Simulation summary

HfZrC in C2/m by r²SCAN => enthalpy of formation -0.71 eV/atom
PtCrHfO6 in P42nm by r²SCAN => hole effective mass in the ab plane 1.1 m0, mh* (∥ c) 2.1 m0
C6H8N2O4 in P2_1/c by r²SCAN+rVV10 => theoretical density 1.54 g/cm^3
S2V in P-6m2 by r²SCAN+rVV10 => electron band mass 1.80 m0